- Ba2PdZn3Ga4 (P-4m2), neutral Ga-on-Zn antisite (4-fold site), 30-atom cell: r2SCAN meta-GGA DOS within ~0.4 eV of E_F 0.444 states/eV per atom
- PtTi4Zn (101) surface (P4/mmm, tetragonal), 8.9 Å thick film: r2SCAN+SOC DOS within ~0.2 eV of E_F 0.928 states/eV per atom
- KBiS2 (P-3m1), (10-10) surface, 7.0 Å film: PET-OMAD-S (machine-learned potential) surface energy 0.3 J/m²
- NbWMo (I4mm), (110) surface, 11.2 Å film: N12 E_vac − E_F 4.2 eV
- C3Ga2Hf5 (C2/m, monoclinic), neutral Ga vacancy defect, 30-atom supercell: DFT (PBEsol) DOS within ~0.4 eV of E_F 0.349 states/eV per atom
- TaRuGe (P-6m2), (11-20) surface, 4.3 Å film: PBEsol+DMFT highest long-lived on-site d-electron moment in the paramagnetic (PM) phase 0.083 μ_B, largest instantaneous d-shell moment m_inst 1.530 μ_B, mass enhancement m*/m 1.083
- SSe3SnTa (P3m1, trigonal): HSE06+D3(BJ) DOS within ~0.4 eV of E_F 0.245 states/eV per atom
- Co3Fe2Ni2 (C2/m, monoclinic): MACE-MPA-0 (machine-learned potential) modulus of rigidity (Hill average) 79.52 GPa, Hill Young's modulus E_H 207.0 GPa, Poisson's ratio from the Hill-averaged bulk and shear moduli 0.302, longitudinal sound velocity v_l (polycrystalline) 5.718 km s⁻¹, v_t (polycrystal) 3.048 km s⁻¹, θ_D from elastic constants 452.5 K
- BIrNSr (100) surface (P4/nmm, tetragonal), 5.6 Å thick film: HSE06 hybrid DFT (remark: doubtful: it includes the strain energy of another functional's geometry) surface energy 1.5 J/m²
- CaMg5Sn6, (010)-cut slab, approximately 14 Å in thickness, {110}-oriented in the parent tetragonal frame, silver in place of the outermost magnesium: WC (remark: doubtful) E_vac − E_F 4.3 eV
- BaCaSr4 (110) surface (P4/mmm, tetragonal), 13.3 Å thick film: HSE06 hybrid DFT (remark: doubtful: it includes the strain energy of another functional's geometry) surface energy 0.3 J/m²
- In5GaN4As2 (P1), Ge substituting for As (next to 1 Ga and 3 In), 1 in 4: SG4 DOS within ~0.4 eV of E_F 0.090 states/eV per atom
- hexagonal dichromium nitride: optB88-vdW DOS within ~0.4 eV of E_F 1.116 states/eV per atom
- CoCu3Sc4 (P4/mmm, tetragonal): HISS DOS within ~0.2 eV of E_F 0.455 states/eV per atom, spin polarization near E_F 12.97 %, largest local magnetic moment (spin contribution) 1.601 μ_B
- NiV (110) surface (P4/nmm, tetragonal), 10.4 Å thick film: r2SCAN meta-GGA calculated band gap E_g 0.0 eV
- CPd2V2 (R-3m, rhombohedral): PET-MAD-S 1.6 (machine-learned potential) (remark: without LO-TO splitting) top zone-centre optical mode 702 1/cm